Computed values

r2SCAN+rVV10 gives the hexagonal Nb₄AlC₃(0001)/cubic TaN(100) interface a work of separation of 3.33 J m-2, a shortest nearest-neighbour distance across the interface of 2.07 Å and a contact potential of 1.48 eV. r2SCAN+rVV10 predicts that the face-centered cubic Pt(111)/t-ZrO₂(101) interface has a shortest nearest-neighbour distance across the interface of 2.07 Å and an interface dipole of 0.687 eV. HSE06 predicts that As6 Ca5 Ga2 (Pbam, orthorhombic) has a calculated band-gap energy of 0.70 eV. r2SCAN+rVV10 with HSE06 band edges gives P63/mmc WSe2(0001) on P4mm BaTiO3(100), fit 2 a band offset VBM(film) − VBM(substrate) of 2.20 eV and a band offset CBM(film) − CBM(substrate) of 0.332 eV. r2SCAN+rVV10 predicts that a bilayer with BiITe on top of SnS₂ has an interfacial binding energy (Eb) of 11.9 meV Å⁻², a vertical distance between the layers of 3.49 Å and an interface dipole of -0.0838 eV. r2SCAN+rVV10 gives Pm-3m RuAl(100) on Fm-3m K2PtCl6(100) (remark: this method failed a lab check: work of separation) a work of separation of 1.41 J m-2. r2SCAN gives Sr2YO3 (Immm) a first-step magnesium uptake by weight of starting material of 7.8 %. r2SCAN+rVV10 with HSE06 band edges gives the cubic ZnGa₂O₄(100)/tetragonal ZnSiAs₂(101) heterojunction a band offset VBM(film) − VBM(substrate) of -3.74 eV and a band offset CBM(film) − CBM(substrate) of -1.02 eV.